First-principles data

formula & space group & case & experiment & method & result \\
\hline
In2SeS & - & sheet, +1.2% biaxial strain in its plane & - & r²SCAN+D4 & calculated bandgap 2.08 eV \\
Lu2Se3 & R-3c & - & - & GGA-PBEsol & electron band mass 0.67 m0 \\
CoNi2Cu2 & R3m & (0001) plane strained biaxially by +0.75% & - & GGA-PBEsol & total magnetic moment per atom 0.45 μB per atom \\
TiO2 & Fm-3m & on the lattice of ZrO2 & unstrained TiO2 (anatase, I41/amd): electron mass = 1 m_e (smallest effective mass, slightly oxygen-deficient) & r²SCAN & electron band mass 1.09 m0 \\
Sr2RuNbO6 & I4/m & (001) biaxial strain, ε_∥ = +1.5%, ε_⊥ = 0 & - & HSE & total magnetic moment per atom 0.10 μB per atom \\
Ga3P2Sb & P3m1 & - & - & r²SCAN & a-axis length 4.013 angstrom; c 9.871 angstrom; calculated density 4.740 g/cm^3; average nearest-neighbor distance ⟨d_NN⟩ 2.401 angstrom; shortest Ga–X distance (X in the first shell) 2.348 angstrom; maximum distance from Ga to its first-shell neighbors 2.643 angstrom \\
In3GaN4 & P3m1 & +1.2% biaxial strain in the (10-10) plane & - & vdW-DF-cx & calculated bandgap 0.00 eV \\
ordered Hf0.25Zr0.25Ti0.5N & Cmme & - & - & MACE-MPA-0 (machine-learned potential) & V/N 10.9 Å3/atom \\